Ag2MgGeS4 (I-4) by r2SCAN meta-GGA -> max. thickness-shear k² 8.9 %, thin-film piezo coefficient e31f (max.) 0.43 C/m2, energy-harvesting figure of merit FOM_max 2.5 GPa
CaMg2SbAs (P3m1), electron carriers by HSE06+SOC -> thermoelectric power (TEP) at 600 K with doping of 1e+18 per cubic centimetre -624 μV K⁻¹, thermoelectric power (TEP) at 600 K with doping of 1e+19 per cubic centimetre -427 μV K⁻¹, thermoelectric power (TEP) at 600 K with doping of 1e+20 per cubic centimetre -234 μV K⁻¹, thermoelectric power (TEP) at 600 K with doping of 1e+21 per cubic centimetre -75 μV K⁻¹
AgInGeSe4 (I-4), p-type transport by HSE06+SOC -> thermoelectric power (TEP) at 600 K with doping of 1e+18 per cubic centimetre 661 μV K⁻¹, thermoelectric power (TEP) at 600 K with doping of 1e+19 per cubic centimetre 463 μV K⁻¹, thermoelectric power (TEP) at 600 K with doping of 1e+20 per cubic centimetre 274 μV K⁻¹, thermoelectric power (TEP) at 600 K with doping of 1e+21 per cubic centimetre 122 μV K⁻¹
Ca2V2O7 (calcium pyrovanadate) (P-1), p-type transport by r²SCAN+SOC (remark: The holes are so heavy that they may hop rather than move in bands, which the calculation assumes) -> largest ratio of power factor to scattering time at 300 K 4.9 ×10¹⁰ W/(m K² s), largest ratio of power factor to scattering time at 600 K 6.3 ×10¹⁰ W/(m K² s), largest ratio of power factor to scattering time at 900 K 7.1 ×10¹⁰ W/(m K² s)